DFT results

With DFT-r2SCAN, we obtain for CoSSe in Pmn21, no. 31 a first-neighbor distance r(Co–S) of 2.30 angstrom and a first-neighbor distance r(Se–S) of 2.31 angstrom.
Calculations on Al3Y4Zn in P4/mmm, no. 123 with DFT-r2SCAN yield an atomic volume of 23.2 Å3/atom.
With DFT-r2SCAN, we obtain for Ca2CoIr3 in R-3m a net magnetization of 0.29 μ_B/atom.
With DFT-r2SCAN, we obtain for Ag2Cu3Zn4 in C2/m, no. 12 a shear modulus of 29.2 GPa, a Young's modulus of elasticity of 81.1 GPa, a Poisson ratio of 0.39, a volumetric mass density of 8.97 g/cm3, a bulk modulus B of 122 GPa and a universal elastic anisotropy index of 6.3.
With DFT-HSE06, we obtain for CCo2P2Sr2 in C2/m, no. 12 a calculated band gap of 0.00 eV.
With r2SCAN+rVV10, we obtain for ordered RbI0.25Br0.5Cl0.25 in Imma, no. 74 an electric field gradient (EFG) Vzz at iodine nuclei of -1.77 ×10²¹ V/m², an EFG asymmetry parameter η at the I site of 0.29, a magnitude of e²qQ/h at the I site of 29.5 MHz, a highest ν_NQR(I) of 8.70 MHz, an electric field gradient (EFG) Vzz at chlorine nuclei of 0.57 ×10²¹ V/m² and an EFG asymmetry parameter η at the Cl site of 0.28.
Calculations on Tl2MnPaS4 in P2/m with DFT-r2SCAN yield a magnitude of the spin contribution to the manganese magnetic moment in the presence of SOC of 4.34 Bohr magnetons and a magnitude of the spin contribution to the protactinium magnetic moment in the presence of SOC of 0.45 Bohr magnetons.
Calculations on Mg4N8Nb3Zr in R-3m, no. 166 with DFT-r2SCAN yield an interband contribution to ε2 at 3 eV of 8.8 and an interband contribution to ε2 at 5 eV of 3.6.